Computed values

outward migration of hydrogen at Ru(10-10) (H adlayer at 14.4 at./nm² (10 at./cell), only the most weakly held atom starting below the surface, from its energetically preferred site within a depth of 2.15 Å to its preferred surface site) was studied in BEEF-vdW on rescaled rev-vdW-DF2 geometries (remark: not checked against measurements; the saddle leads to a state with another adatom moved), where its ZPE-uncorrected overall barrier equals 0.36 eV. Within RPBE//r2SCAN+rVV10, the ligand transfer F* + CCl4 → Cl* + CFCl3, which hands Cl to the added Al atom (originally bonded to 5 F) on α-AlF3(01-12) decorated with a single added AlF3 unit (surface unit cell of 1.92 nm²) (remark: r2SCAN+rVV10 missed its lab check on barriers; a higher saddle may lie on the way; includes a rearrangement after desorption; the barrier may be largely the molecule's release from another site; the products lie above the transition state) is found to have an overall barrier including desorption (largest rise from any state to a later one) of 1.23 eV. The ligand transfer F* + Si(CH3)3(OCH3) → OCH3* + SiF(CH3)3, which hands OCH3 to a top Li atom (originally bonded to 5 F) on LiF(100) surface (surface unit cell of 1.18 nm²) was studied in r2SCAN+rVV10 (remark: this method missed its lab check on barriers; a lower path may exist; a surface atom is also pulled from its site; the product has a lower form), where its overall barrier including desorption (largest rise from any state to a later one) equals 3.18 eV. Within rev-vdW-DF2, outward migration of fluorine at Rh(110) (1.6 F/nm², most stable site at 2.15–4.3 Å depth → most stable site at depth ≤ 2.15 Å) (remark: not checked against measurements) is found to have a ZPE-uncorrected overall barrier of 0.03 eV, a ZPE correction to the activation energy of -0.03 eV and a frequency factor at 300 °C of 9.3e+12 s⁻¹.